Computed values

With r²SCAN on HSE06 geometries, we obtain for the Sc_Hf–Si_Hf pair in m-HfO2 (charge 0, spin 1/2, about C1 symmetry, nucleus: Hf with 7 O at 2.05 to 2.24 Å, 3.1 Å from the atom with the most spin) (remark: a lower, rearranged state exists) a net spin on the atom (in its Voronoi cell) of -0.004 electrons.

Calculations on the Ge_Ga–N_i pair in hexagonal GaN (charge +1, spin 1/2, about C1 symmetry, nucleus: Ga with 4 N at 1.93 to 1.95 Å, 4.54 Å from the atom with the most spin) with HSE06 yield a quadrupole coupling eQVzz/h of ⁶⁹Ga of -5.10 MHz, a field-gradient asymmetry η of 0.37, a net spin on the atom (in its Voronoi cell) of 0.004 electrons, a net s spin on the atom (in its PAW sphere) of 0.001 electrons, a net p spin on the atom (in its PAW sphere) of 0.003 electrons and a net d spin on the atom (in its PAW sphere) of 0.001 electrons.

With rev-vdW-DF2, we obtain for SiH3N(CH3)2* → SiH2N(CH3)2* + H* on the Si-terminated CoSi2(111) surface with 3.6 N(CH3)2/nm² preadsorbed (lateral cell area: 1.12 nm²) (remark: this method missed its lab check on clean surfaces' barriers; it binds differently on the clean surface; the clean surface's value is doubtful) an energy of the transition state less that on the clean surface, both relative to the gas of 0.85 eV.

With r²SCAN+rVV10, we obtain for SrZrO3 perovskite containing 1 zirconium vacancy and 2 oxygen vacancies per 8 formula units (lowest-energy configuration found, zero stress, space group P1, pseudocubic axes with a ≤ b ≤ c) (remark: not checked against measurements; the perovskite cell is partly reconstructed) a lattice constant a of 4.021 Å, a lattice constant b of 4.176 Å, a lattice constant c of 4.233 Å, a volume per formula unit of 71.05 Å³, a mean bond angle at the anions that join octahedra of 153.3 degrees and a largest deviation of a cell angle from 90° of 0.7 degrees.

Calculations on Si on Hf's site near the interface of monoclinic HfO2(001) on amorphous SiO2 (5.8 Å from interface 1 on the m-HfO2 side, 7-fold O-coordinated site) with HSE06 (remark: one site in one model; its depth differs with its charge; this method missed its lab check) yield an effective correlation energy U (charge 0) of 4.12 eV.

Calculations on the gas-phase ligand exchange Ni(acac)2 + AlH(CH3)2 → NiH(acac) + Al(acac)(CH3)2 (acac: acetylacetonate) with PBE0-D3(BJ)//ωB97X-D3(BJ) (remark: not checked against measurements; a ground state's spin is unsure) yield a reaction enthalpy at 298 K of -86.9 kJ/mol.

With harmonic transition-state theory on r²SCAN+rVV10//rev-vdW-DF2, we obtain for the reaction SiH3Cl* → SiH3* + Cl* on Si-terminated TaSi2(10-12) precovered with 6.5 I per nm² (1.53 nm² cell) (remark: the same calculation in rev-vdW-DF2 missed its lab check on clean surfaces' barriers; the barrier may be far too high, as the path may not begin at the reactant's lowest pose; the surface itself rearranges; the search may have missed a lower arrangement of the layer) a log10 of the reaction probability per collision from the gas (300 °C, if the layer doesn't block it) of -18.2.

With TASK, we obtain for zinc substituting for aluminum near the interface of amorphous Al2O3 on amorphous InGa3Zn2O8 (within a-Al2O3, 0.7 Å beyond interface 1, first shell of 6 O) (remark: one site in one model; involves a charge at which the stack's own anions bond to each other; not converged with the cell's size; the same calculation in HSE06 missed its lab check) an effective correlation energy U (charge 0) of 0.87 eV.

With DD-PBE0 on HSE06 geometries, we obtain for an Au_Ga center in zinc-blende GaAs (F-43m, cubic) (charge +1, spin 3/2, about C3v symmetry, nucleus: As with 4 Ga at 2.45 to 2.46 Å, 6.21 Å from the atom with the most spin, mean of 3 alike) (remark: the ground state is unsure; the isotropic part lacks core polarization) an isotropic ⁷⁵As hyperfine coupling a of 11.0 MHz and an axial ⁷⁵As hyperfine coupling b (A∥ = a + 2b) of 4.38 MHz.

Calculations on a Cl atom (bonded to Si; accepting 2 H bonds from O; Cl-Si 2.25 Å) of intact adsorbed SiH2Cl2 on hydroxylated MgO(111) substrate with 13.1 × 10¹⁴ bridging OH groups/cm² (coverage 1.09 × 10¹⁴ cm⁻²) with r²SCAN on r²SCAN+rVV10 geometries (remark: at best metastable, as a reacted form is lower; a bond of the surface opens) yield a Bader charge of Cl (ground state) of -0.77 e, a Bader charge of Cl (with the core hole, counting its charge) of 0.00 e and an adsorbate's gain of Bader electrons with the core hole (which overstates the charge transfer) of 0.13.

Calculations on the gas-phase ligand exchange Rh(EtCp)(chd) + Al(CH3)3 → Rh(CH3)(chd) + Al(EtCp)(CH3)2 (chd: 1,3-cyclohexadiene) with transition-state theory with Eckart tunneling on PBE0-D3(BJ)//ωB97X-D3(BJ) (remark: not checked against measurements; in ωB97M-V at 300 °C it's limited by the products' separation, so only an upper bound) yield a log10 of the rate constant in cm³ molecule⁻¹ s⁻¹ (100 °C, high-pressure limit) of -33.7, a log10 of the rate constant in cm³ molecule⁻¹ s⁻¹ (200 °C, high-pressure limit) of -28.2, a log10 of the rate constant in cm³ molecule⁻¹ s⁻¹ (300 °C, high-pressure limit) of -24.6 and a log10 of the rate constant in cm³ molecule⁻¹ s⁻¹ (400 °C, high-pressure limit) of -22.1.

Calculations on a C atom (in C5O5W; bonded to O and W; one of 5 alike) of the adsorbed product of the step W(CO)6 → W(CO)5* + CO* on bare Al(111) surface (coverage 0.91 × 10¹⁴ cm⁻²) with r²SCAN+rVV10 (remark: the product may have lower forms) yield a bond length C-O of 1.15 Å, a bond length C-W of 2.05 Å and a height above the adsorbate-free surface's top heavy atom of 2.9 Å.

With rev-vdW-DF2, we obtain for the band of the O-H stretch of OH bonded to Si (2 modes per cell) at the reacting site before the step O-H* + SiMe3(NEt2) → O-SiMe2(NEt2)* + CH4 on amorphous SiO2 slab bearing 4.1 OH per square nanometer of surface (A_cell = 1.5 nm²) (remark: not checked against measurements; one small patch, and a learned potential made the glass) an infrared intensity (per cell, field normal to the surface) of 60 km/mol.

With ωB97M-V//ωB97X-D3(BJ), we obtain for the Cl-loss channel forming BCl(NC4H8)⁻ in DEA to gaseous BCl2(NC4H8) (ligand: pyrrolidino) (remark: not checked against measurements) a thermochemical threshold energy at 0 K of 4.67 eV.

With ωB97M-V//ωB97X-D3(BJ), we obtain for the gas-phase dissociative electron attachment e⁻ + P(NEt2)2(OH) → P(NEt2)2 + OH⁻ (remark: not checked against measurements) a thermochemical threshold energy at 0 K of 2.46 eV.

With r²SCAN + T-matrix and Boltzmann transport, we obtain for an Y_Si center in 4H-SiC (4H polytype, quasi-cubic Si site, q = 0, spin moment 1 μ_B, defect density 1e20 cm⁻³, isotropic average) (remark: this method missed its lab check; leaves out scattering by the defect's spin or reorientation; rough, as its electronic state depends on the k-points) a lattice thermal conductivity at 300 K (free paths limited by boundaries to 20 nm) of 24.3 W/(m K), a lattice thermal conductivity at 300 K (free paths limited by boundaries to 100 nm) of 49.5 W/(m K) and a lattice thermal conductivity at 300 K (free paths limited by boundaries to 1000 nm) of 75.7 W/(m K).

Calculations on interstitial O near the interface of amorphous Al2O3 on amorphous In3GaZn2O8 (2.3 Å into the amorphous Al2O3 from interface 1, bonded to 2 O at charge +2, bonded to 1 Al + 1 In + 1 Zn at charge -2) with r2SCAN (remark: one site in one model; shallow levels aren't counted; the defect moves or rebonds away from this site; its depth differs with its charge) yield a stable charge with the Fermi level at the VBM of amorphous In3GaZn2O8 of 1 e and a stable charge with the Fermi level at the CBM of amorphous In3GaZn2O8 of -2 e.

Calculations on a surface Si atom (bonded to Si and 4 Ti, and to Ta of the adsorbate; 0.1 Å below the adsorbate-free surface's top heavy atom; one of 2 alike) beside reacted TaF5 (split into F4Ta (on Si and Ti) and F (on Ti)) on TiSi2(001) (Strukturbericht C54, clean surface) (coverage 0.64 × 10¹⁴ cm⁻²) with r²SCAN on r²SCAN+rVV10 geometries (remark: the thin slab distorts; the surface is metastable, as it has a lower form; other products may be lower) yield a Bader charge of Si (ground state) of -0.65 e and a Bader charge of Si (with the core hole, counting its charge) of -1.17 e.

With transition-state theory with Eckart tunneling on ωB97M-V//ωB97X-D3(BJ), we obtain for the gas-phase protolysis MoH2Cp2 + (CH3)3CNH2 → MoH((CH3)3CNH)Cp2 + H2 (remark: this method missed its lab check on rates) a log10 of the reaction probability per collision (100 °C, high-pressure limit) of -44.8, a log10 of the reaction probability per collision (200 °C, high-pressure limit) of -36.6, a log10 of the reaction probability per collision (300 °C, high-pressure limit) of -31.2 and a log10 of the reaction probability per collision (400 °C, high-pressure limit) of -27.4.

Calculations on the Si_Al–Si_Al pair in cubic AlAs (charge state 0, Cs symmetry) with PBEsol at r²SCAN's lattice (remark: the defect has a further local mode, which wasn't calculated) yield a mean distance from Si to 4 As neighbours (for the defect's Si with the shorter distance to its nearest As, 64-site cell, one k-point) of 2.395 Å and a mean distance from Si to 3 As neighbours (for the defect's Si with the longer distance to its nearest As, 64-site cell, one k-point) of 2.406 Å.

With LDA, we obtain for barium-doped tetragonal Hf0.75Zr0.25O2 (space group P42/nmc) with Ba on 6.25% of its cation sites and compensating vacancies on 3.12% of its O sites (0 GPa, Hf23Zr7Ba2O62 quasirandom supercell, single configuration) (remark: the same calculation in r2SCAN+rVV10 missed its lab check; the tetragonal cell is distorted, and is tetragonal only on average) an energy relative to the polar Pca21 phase of -5.6 meV per formula unit.

With HSE06, we obtain for oxygen-vacancy–hydrogen complex near the interface of an amorphous ZrO2 film on amorphous SiO2 (depth in a-ZrO2 = 0.3 Å, relative to interface 1) (remark: one site in one model; its depth differs with its charge) a net spin moment (charge state -1) of 0.00 μB, a length of the H atom's shortest bond, to Zr (charge state -1) of 1.976 Å and an intrinsic atomic orbital (IAO) charge of the H atom (charge state -1) of -0.28 e.

Calculations on an O atom (bonded to 1 In, 1 Ga and 2 Zn; 2.72 Å from the defect) at interstitial H (charge -1; as H on metal; nearest metals Zn at 1.7 Å, In at 1.9 Å, Zn at 2.2 Å, Zn at 3.3 Å and Zn at 3.3 Å) in amorphous oxide with a metal composition of In:Ga:Zn = 5:1:6 with r2SCAN (remark: such values missed their lab check; a learned potential made the glass; usually not the lowest form at this charge) yield a quadrupole coupling C_Q of ¹⁷O of 3.40 MHz and a field-gradient asymmetry η of 0.37.

Calculations on interstitial Al in zinc-blende ZnS (F-43m) with r2SCAN (remark: this charge state isn't settled) yield a distance from the Al atom to its nearest neighbour, S (charge -1) of 2.24 Å.

Calculations on a single F adatom on a WS2 monolayer with transition-state theory on PBEsol with r²SCAN+rVV10's prefactor (remark: the same calculation in r2SCAN+rVV10 missed its lab check on barriers) yield a rate per path of hopping in the easiest direction (25 °C) of 230000 s⁻¹, a rate per path of hopping in the easiest direction (100 °C) of 6.7e+06 s⁻¹, a rate per path of hopping in the easiest direction (250 °C) of 3.2e+08 s⁻¹ and a rate per path of hopping in the easiest direction (400 °C) of 2.8e+09 s⁻¹.

With r²SCAN+rVV10, we obtain for substoichiometric polar Pca2_1 ZrO2 with uncompensated oxygen vacancies occupying 3.12% of the O sublattice ((111) film, -2% biaxial strain, Zr32O62 supercell, uniform polarization reversal via the tetragonal phase) (remark: this method missed its lab check; real films switch at far lower fields) an intrinsic coercive field from the path's steepest slope (forward) of 9.0 MV/cm and an intrinsic coercive field from the path's steepest slope (backward) of 10.1 MV/cm.

With HSE06 on r²SCAN geometries, we obtain for a Ga atom (neighbours O at 1.84, 1.92, 1.92 and 2.13 Å; H at 1.70 Å; nearest metal Zn at 3.08 Å; 1.69 Å from the defect) at an O vacancy holding one H (charge 0; as H on metal; the missing O was bonded to 1 In, 1 Ga and 1 Zn; nearest metals Ga at 1.7 Å, Zn at 1.9 Å, In at 2.5 Å, In at 3.7 Å and In at 3.9 Å) in amorphous oxide with a metal composition of In:Ga:Zn = 2:1:1 (remark: not checked against measurements; a learned potential made the glass; it may ionize in a larger cell; this method's Ga and In couplings were 30 to 70% too small in two measured radicals; the isotropic part lacks core polarization; this form is never the stable one in HSE06) an isotropic ⁶⁹Ga hyperfine coupling of 286 MHz, a principal ⁶⁹Ga hyperfine value (smallest in size) of 272 MHz, a principal ⁶⁹Ga hyperfine value (middle in size) of 273 MHz and a principal ⁶⁹Ga hyperfine value (largest in size) of 312 MHz.

Calculations on (La, Sc) co-substituted perovskite BaTiO3 (2 La on Ba sites and 2 Sc on Ti sites per 8 formula units) (SG Cm, 1 SQS cell, unstressed) with HSE06 on r²SCAN+rVV10 geometries (remark: not checked against measurements) yield a calculated band gap of 3.89 eV.

With PBEsol on HSE06 geometries, we obtain for the V_N–H_i pair in BN (F-43m, cubic) (charge +1, spin 1/2, about C3v symmetry, nucleus: B with 4 N at 1.56 Å, 3.12 Å from the atom with the most spin, mean of 3 alike) an isotropic ¹¹B hyperfine coupling a of 5.37 MHz, an axial ¹¹B hyperfine coupling b (A∥ = a + 2b) of 0.66 MHz, a quadrupole coupling eQVzz/h of ¹¹B of 0.19 MHz and a net spin on the atom (in its Voronoi cell) of 0.006 electrons.

Calculations on the etch step (*N)3SiF + HF(g) → (*N)2SiF2 + *NH (HF breaking the Si-N back bond, with a neighbouring group of the surface as the proton's relay) on non-crystalline Si3N4 with surface concentrations [NH2] = 4.3 nm⁻² and [NH] = 4.3 nm⁻² (at the Si atom initially bonded to one F (1.61 Å) and three N (1.74, 1.74, 1.75 Å), 1.74 Å bond cleaved, 1.16 nm² surface cell) with r²SCAN+rVV10 (remark: not checked against measurements; a proton is already shared or passed in the adsorbed state; one patch of a glass that a learned potential made; one site of one small amorphous model; the surface is metastable, as it has a lower form) yield an adsorption energy before reaction (negative if bound) of -0.89 eV.

With r²SCAN on HSE06 geometries, we obtain for the Al_Y–N_O pair in bixbyite Y2O3 (charge +2, spin 1/2, on the Y site with 6 O at a mean 2.28 Å, about C1 symmetry, nucleus: Y with 6 O at 2.19 to 2.54 Å, 3.47 Å from the atom with the most spin) a net spin on the atom (in its Voronoi cell) of 0.005 electrons.

Calculations on a La_Ca center in fluorite CaF2 (spin-polarized, total moment 1 μB at charge state 0 and 0 μB at charge state -1, not the lowest-energy structure but a metastable one at charge state -1) with r²SCAN + one-dimensional multiphonon theory with HSE06 coupling (remark: one charge would lose its carrier to a band; such values missed their lab check badly, and real capture can be far faster) yield a direct multiphonon capture cross-section at 300 K (electron capture at charge 0) of 4e-21 cm².